Compound & Case & Theory & Remark & Result \\
\hline
TiN (100), bare & reaction C4H7O* + H2 → butanal + H* at a full inhibitor layer of butanal (bound by butanal → C4H7O* + ½ H2; 5.6 per nm²), 1.78 nm² periodic slab model & RPBE//r2SCAN+rVV10 & r2SCAN+rVV10 missed its lab check on layers' densities and losses & activation barrier (from the adsorbed state) 0.72 eV; transition-state energy (relative to the separated reactants) 1.11 eV; reaction energy (from the separated reactants to the adsorbed products) 0.89 eV; reaction energy (from the separated reactants to the separated products) -0.27 eV; desorption energy of the gaseous product -1.16 eV \\
amorphous HfO$_{2}$ (6.7 OH per nm²) that has undergone O-H* + MoOF$_{4}$ → O-MoOF$_{3}$* + HF & H2 adsorbed, 1.19 nm² periodic slab model & transition-state theory on HSE06-D3(BJ)//r2SCAN+rVV10 & not checked against measurements; one patch of a glass that a learned potential made; the precursor's own reaction is doubtful & log10 of the rate constant of molecular desorption in s⁻¹ (150 °C) 12.8; log10 of the rate constant of molecular desorption in s⁻¹ (250 °C) 12.9; log10 of the rate constant of molecular desorption in s⁻¹ (350 °C) 12.9; log10 of the rate constant of molecular desorption in s⁻¹ (450 °C) 12.9 \\
W(110), with half a layer of O in threefold hollows (2×1) & tricarbonyl(trimethylenemethane)ruthenium adsorbed on a full inhibitor layer of aniline (bound by aniline → C6H6N* + ½ H2; 3.5 per nm²), less one molecule per cell,, 1.70 nm² cell, gas at 10 Pa & transition-state theory on r2SCAN+rVV10 & not checked against measurements; with estimated vibrations & log10 of the equilibrium fractional coverage by the intact molecule, ignoring reactions (250 °C) -5.0 \\
Cu (111), bare & bis(acetylacetonato)dicarbonylruthenium adsorbed on a full inhibitor layer of butanethiol (bound by BuSH → C4H9S* + ½ H2; 6.1 per nm²), less one molecule per cell,, supercell area 1.48 nm², p$_{gas}$ = 10 Pa & transition-state theory on r2SCAN+rVV10 & not checked against measurements; with estimated vibrations & log10 of the equilibrium fractional coverage by the intact molecule, ignoring reactions (250 °C) -6.9 \\
Cl-terminated α-cristobalite SiO$_{2}$(101) (4.9 Cl/nm²) & reaction Cl* + Hf(NEtMe)4 → NEtMe* + HfCl(NEtMe)3 (Hf(NEtMe)4 = tetrakis(ethylmethylamido)hafnium), supercell area 1.63 nm², p$_{gas}$ = 10 Pa & transition-state theory on rev-vdW-DF2//r2SCAN+rVV10 & this method missed its lab check on sticking probabilities; a lower path may exist & log10 of the net rate per site in s⁻¹, ignoring competing reactions (150 °C) -9.9; log10 of the net rate per site in s⁻¹, ignoring competing reactions (250 °C) -8.9; log10 of the net rate per site in s⁻¹, ignoring competing reactions (350 °C) -8.2; log10 of the net rate per site in s⁻¹, ignoring competing reactions (450 °C) -7.7 \\
Ru (0001), bare & reaction [C4H9S]* + Ru(acac)2(CO)2 → [C4H9S]Ru(acac)2(CO)* + CO (Ru(acac)2(CO)2 = bis(acetylacetonato)dicarbonylruthenium) at a full inhibitor layer of butanethiol (bound by BuSH → C4H9S* + ½ H2; 5.7 per nm²), supercell area 1.57 nm², p$_{gas}$ = 10 Pa & transition-state theory on r2SCAN+rVV10 & not checked against measurements; from a constrained structure, not a true saddle; with estimated vibrations & log10 of the prefactor of the reaction from the adsorbed state in s⁻¹ (250 °C) 11.4; log10 of the rate constant of the reaction from the adsorbed state in s⁻¹ (250 °C) -62.4 \\